Calculated properties

Formula; Space group; System; Method; Remark; Result
CaAgCuSi2; I-4m2; (100) surface, 8.2 Å film; GGA-PBEsol; -; DOS within ~0.2 eV of E_F 0.350 states/eV per atom
Li2ScMnS4; P2/m; Ti_Sc, 1 of 4 replaced; PBEsol+DMFT; -; "maximum PM-phase persistent d-shell moment 4.055 μ_B; largest unscreened (instantaneous) d-shell local moment 4.161 μ_B"
SrAlSi2; P-3m1; -; MN15-L; -; DOS within ~0.4 eV of E_F 0.168 states/eV per atom
AuSb; Pnma; (010) surface plane, film thickness 7.6 Å; HSE; doubtful: it includes the strain energy of another functional's geometry; surface formation energy 0.50 J m-2
NbMoRuC; P-6m2; vanadium dopant on a Nb site, 1 of 8 replaced; HSE; -; energy of substitution -0.18 eV
Ge2HfTiO6; R3m; neutral Ge vacancy (site 2 of 2), 40-atom cell; HSE; -; "computed largest eigenvalue gap in the neighborhood of the Fermi level 2.731 eV; computed E_LUMO − E_HOMO 2.731 eV"
Sn2Ge5Si5; P-4m2; Sb_Sn, 1 of 4 replaced; HLE16; -; "computed largest eigenvalue gap in the neighborhood of the Fermi level 0.617 eV; computed E_LUMO − E_HOMO 0.000 eV"
TaMo; Pmmm; (001) surface plane, film thickness 11.4 Å; r²SCAN; -; electron work function 4.80 eV